We ran DFT (r2SCAN) on Sn substituting for As (next to 4 Al) in GaAl2AsSb2 (P3m1) (1 in 8) and found that its lattice constant a is 4.242 Å, its lattice constant c is 21.08 Å, its mean distance from the doped site to its 4 nearest neighbours is 2.632 Å and its change in volume per atom is 1.009 %.

We ran DFT (r2SCAN) on Bi substituting for Ti in orthorhombic CaTiO3 (Pnma) (1 in 8) and found that its lattice constant a is 5.564 Å, its lattice constant b is 7.694 Å, its lattice constant c is 5.420 Å, its mean distance from the doped site to its 6 nearest neighbours is 2.164 Å and its change in volume per atom is 4.117 %.

We ran DFT (PBEsol) on a strontium-on-barium substitution (Sr(Ba)) in BaPtPdAl2 (Cmme, No. 67) (1/6 substitution) and found that its lattice constant a is 6.261 Å, its lattice constant b is 6.333 Å, its lattice constant c is 10.26 Å, its mean distance from the doped site to its 18 nearest neighbours is 3.426 Å and its change in volume per atom is -0.869 %.

We ran DFT (PBEsol) on Sn5Se4 (P21/c) and found that its lattice constant a is 7.368 Å, its lattice constant b is 5.676 Å and its lattice constant c is 12.13 Å.

We ran DFT (r2SCAN) on a copper-on-zinc substitution (Cu(Zn)) in BaZnPb (P6_3/mmc, No. 194) (1/8 substitution) and found that its lattice constant a is 4.765 Å, its lattice constant c is 9.976 Å, its mean distance from the doped site to its 3 nearest neighbours is 2.706 Å and its change in volume per atom is -1.177 %.

When a cadmium-on-magnesium substitution (Cd(Mg)) in MgGa2Te4 (I-4, No. 82) (1/5 substitution) is calculated with DFT (r2SCAN), the lattice constant a is 6.218 Å, the lattice constant c is 11.84 Å, the mean distance from the doped site to its 4 nearest neighbours is 2.842 Å and the change in volume per atom is 0.052 %.

When a boron-on-germanium substitution (B(Ge)) in Ba2GeP2 (P2_1/c, No. 14) (1/8 substitution) is calculated with DFT (r2SCAN), the lattice constant a is 8.584 Å, the lattice constant b is 9.591 Å, the lattice constant c is 7.493 Å, the mean distance from the doped site to its 3 nearest neighbours is 2.002 Å and the change in volume per atom is -1.171 %.

When BaWN3 (P1, No. 1) is calculated with DFT (r2SCAN), the lattice constant a is 3.722 Å, the lattice constant b is 6.609 Å and the lattice constant c is 6.881 Å.

We ran DFT (PBEsol) on Pt substituting for Mn (3-fold site) in Mn23C6 (Fm-3m) (1 in 23) (remark: doubtful) and found that its lattice constant a is 10.32 Å, its mean distance from the doped site to its 3 nearest neighbours is 2.219 Å and its change in volume per atom is 2.232 %.

When a bromine-on-chlorine substitution (Br(Cl)) in RbGeF2Cl (P2_1/m, No. 11) (1/6 substitution) is calculated with DFT (r2SCAN), the lattice constant a is 5.625 Å, the lattice constant b is 6.189 Å, the lattice constant c is 7.357 Å, the mean distance from the doped site to its nearest neighbour is 2.567 Å and the change in volume per atom is 1.845 %.

When a tungsten-on-molybdenum substitution (W(Mo)) in CaMo2O4 (Imma, No. 74) (1/8 substitution) is calculated with hybrid DFT (HSE06), the lattice constant a is 6.816 Å, the lattice constant c is 7.289 Å, the mean distance from the doped site to its 6 nearest neighbours is 2.126 Å and the change in volume per atom is -0.557 %.

We ran DFT (r2SCAN) on Ba3Y2O6 (I4/mmm, No. 139) and found that its lattice constant a is 4.374 Å, its lattice constant c is 21.47 Å, its density is 5.546 g/cm³, its mean distance to the nearest neighbour is 2.293 Å and its shortest distance between two atoms is 2.120 Å.

When In5Al2N3As4 (R3m, No. 160) is calculated with DFT (r2SCAN), the lattice constant a is 3.880 Å and the lattice constant c is 67.39 Å.

When SrRuCoO6 (P312, No. 149) is calculated with DFT (r2SCAN), the lattice constant a is 5.030 Å and the lattice constant c is 5.298 Å.

When an antimony-on-niobium substitution (Sb(Nb)) in Ba3Nb2S7 (I4/mmm, No. 139) (1/4 substitution) is calculated with DFT (r2SCAN), the lattice constant a is 4.874 Å, the lattice constant c is 26.26 Å, the mean distance from the doped site to its 6 nearest neighbours is 2.662 Å and the change in volume per atom is 4.205 %.

We ran DFT (r2SCAN) on a niobium-on-tungsten substitution (Nb(W)) in WTi2O6 (C222, No. 21) (1/4 substitution) and found that its lattice constant a is 5.740 Å, its lattice constant b is 10.10 Å, its lattice constant c is 6.494 Å, its mean distance from the doped site to its 4 nearest neighbours is 1.859 Å and its change in volume per atom is 0.210 %.

When a zirconium-on-lanthanum substitution (Zr(La)) in LaRuAsO (P4/nmm, No. 129) (Zr doping level: 12.5%) is calculated with DFT (r2SCAN), the lattice constant a is 4.111 Å, the lattice constant c is 8.382 Å, the mean distance from the doped site to its 4 nearest neighbours is 2.073 Å and the change in volume per atom is -2.809 %.

When MnGa5 (I4/mcm) is calculated with DFT (r2SCAN), the lattice constant a is 6.428 Å and the lattice constant c is 9.726 Å.

When a germanium-on-antimony substitution (Ge(Sb)) in LaRhNiSnSb (Cmme, No. 67) (1/6 substitution) is calculated with DFT (r2SCAN), the lattice constant a is 6.231 Å, the lattice constant b is 6.236 Å, the lattice constant c is 10.51 Å, the mean distance from the doped site to its 5 nearest neighbours is 2.500 Å and the change in volume per atom is -1.214 %.

When a calcium-on-titanium substitution (Ca(Ti)) in ramsdellite titanium(IV) oxide (Ca doping level: 12.5%) is calculated with DFT (PBEsol), the lattice constant a is 9.938 Å, the lattice constant b is 3.000 Å, the lattice constant c is 4.973 Å, the mean distance from the doped site to its 6 nearest neighbours is 2.255 Å and the change in volume per atom is 9.500 %.

When Ga5Al3Se7S (P3m1) is calculated with r2SCAN+D3(BJ), the lattice constant a is 3.728 Å and the lattice constant c is 32.25 Å.

We ran DFT (r2SCAN) on Pt3Cu5 (R-3m, No. 166) and found that its lattice constant a is 5.365 Å and its lattice constant c is 12.68 Å.

We ran DFT (r2SCAN) on MoZn3 (Pm-3m, No. 221) and found that its lattice constant a is 3.826 Å, its density is 8.663 g/cm³, its mean distance to the nearest neighbour is 2.705 Å and its shortest distance between two atoms is 2.705 Å.

We ran DFT (r2SCAN) on Ga5SiP2As3Sb (Cm) (far pair) and found that its lattice constant a is 13.88 Å, its lattice constant b is 8.118 Å, its lattice constant c is 11.82 Å and its shortest distance between the two Si atoms is 5.654 Å.

When Ti substituting for Sb (site 2 of 3) in hexagonal Sb2Te (P-3m1) (1 in 24) is calculated with r2SCAN+D3(BJ), the lattice constant a is 4.289 Å, the lattice constant c is 17.70 Å, the mean distance from the doped site to its 6 nearest neighbours is 2.863 Å and the change in volume per atom is -0.933 %.

When a nickel-on-iridium substitution (Ni(Ir)) in VMnIr2 (P4/mmm, No. 123) (1/16 substitution) is calculated with DFT (r2SCAN) (remark: doubtful), the lattice constant a is 3.855 Å, the lattice constant c is 3.632 Å, the mean distance from the doped site to its 12 nearest neighbours is 2.651 Å and the change in volume per atom is -0.661 %.

We ran DFT (r2SCAN) on a gold-on-mercury substitution (Au(Hg)) in AgHg2BS4 (Pmn2_1, No. 31) (1/8 substitution) and found that its lattice constant a is 7.778 Å, its lattice constant b is 6.614 Å, its lattice constant c is 6.414 Å, its mean distance from the doped site to its 4 nearest neighbours is 2.584 Å and its change in volume per atom is -0.963 %.

When a cadmium-on-zinc substitution (Cd(Zn)) in Sc4AgZn (P4/mmm, No. 123) (1/4 substitution) is calculated with DFT (r2SCAN), the lattice constant a is 3.306 Å, the lattice constant c is 11.91 Å, the mean distance from the doped site to its 8 nearest neighbours is 2.968 Å and the change in volume per atom is 1.382 %.

We ran DFT (PBEsol) on Ir2Co3PtAl2 (Pmmm, No. 47) and found that its lattice constant a is 3.761 Å, its lattice constant b is 3.640 Å, its lattice constant c is 7.404 Å, its density is 13.28 g/cm³, its mean distance to the nearest neighbour is 2.556 Å and its mean distance from Pt to its 12 nearest neighbours is 2.657 Å.

We ran DFT (r2SCAN) on a gold-on-cobalt substitution (Au(Co)) in CoPtGe2 (P2_1/m, No. 11) (1/8 substitution) and found that its lattice constant a is 5.404 Å, its lattice constant b is 3.616 Å, its lattice constant c is 6.105 Å, its mean distance from the doped site to its 8 nearest neighbours is 2.649 Å and its change in volume per atom is 2.172 %.

When a substitutional lithium dopant (Li(Ge)) in lonsdaleite germanium (Li doping level: 1.39%) is calculated with DFT (r2SCAN), the lattice constant a is 3.990 Å, the lattice constant c is 6.622 Å and the change in volume per atom is 0.030 %.

We ran DFT (r2SCAN) on a calcium-on-lanthanum substitution (Ca(La)) in lanthanum stannate pyrochlore (1/8 substitution) and found that its lattice constant a is 10.71 Å, its mean distance from the doped site to its 8 nearest neighbours is 2.558 Å and its change in volume per atom is -0.618 %.